Simulation summary

An As atom (bonded to 3 H, and to Ga of the surface) of intact adsorbed AsH3 on clean In0.5Ga0.5As(110) slab (adsorbed at a surface density of 0.69 × 10¹⁴ per cm²) was studied in PBEsol ΔSCF on r2SCAN+rVV10 geometries (remark: its lab check passed, but had no case like this; the alloy is an ordered stand-in; its calibration, in a metal, may not carry over), where its As 3d5/2 BE (vs. E_vac of the adsorbate-free surface, one-point calibration to experiment) equals 47.82 eV.
An As atom (bonded to 3 H, and to Cu of the surface) of intact adsorbed AsH3 on adsorbate-free Cu (100) facet (adsorbed at a surface density of 0.99 × 10¹⁴ per cm²) was studied in PBEsol ΔSCF on r2SCAN+rVV10 geometries (remark: its lab check passed, but had no case like this; its calibration, in a metal, may not carry over), where its As 3d5/2 core-level binding energy relative to EF (calibrated against one experimental peak) equals 42.68 eV.